First-principles data

| Crystal | Case | Theory | Remark | Result |
|---|---|---|---|---|
| an adlayer of CH3O on Si-terminated C54-TiSi2(111) | 1.36 nm² cell | r²SCAN+rVV10//rev-vdW-DF2 | not checked against measurements | average formation energy per adsorbate at a coverage of 0.7 nm⁻², relative to gas-phase CH<sub>4</sub>, H<sub>2</sub>O and H<sub>2</sub> 0.17 eV |
| an adlayer of SiH3 on Mo(321) | 1.11 nm² cell | optB88-vdW//rev-vdW-DF2 | - | average formation energy per adsorbate at a coverage of 0.9 nm⁻², relative to gas-phase SiH<sub>4</sub> and H<sub>2</sub> -2.24 eV; average formation energy per adsorbate at a coverage of 2.7 nm⁻², relative to gas-phase SiH<sub>4</sub> and H<sub>2</sub> -2.26 eV; average formation energy per adsorbate at a coverage of 7.2 nm⁻², relative to gas-phase SiH<sub>4</sub> and H<sub>2</sub> -1.78 eV; average formation energy per adsorbate at a coverage of 8.1 nm⁻², relative to gas-phase SiH<sub>4</sub> and H<sub>2</sub> -1.56 eV; average formation energy per adsorbate at a coverage of 10.8 nm⁻², relative to gas-phase SiH<sub>4</sub> and H<sub>2</sub> -0.89 eV |
| Ru(10-11) with an adlayer of H atoms | 0.93 nm² cell | optB88-vdW//rev-vdW-DF2 | - | average formation energy per adsorbate with respect to H<sub>2</sub> gas, 1.1 adsorbates/nm² -0.61 eV; average formation energy per adsorbate with respect to H<sub>2</sub> gas, 4.3 adsorbates/nm² -0.60 eV; average formation energy per adsorbate with respect to H<sub>2</sub> gas, 7.6 adsorbates/nm² -0.56 eV; average formation energy per adsorbate with respect to H<sub>2</sub> gas, 9.7 adsorbates/nm² -0.54 eV; average formation energy per adsorbate with respect to H<sub>2</sub> gas, 11.9 adsorbates/nm² -0.53 eV; average formation energy per adsorbate with respect to H<sub>2</sub> gas, 15.1 adsorbates/nm² -0.50 eV |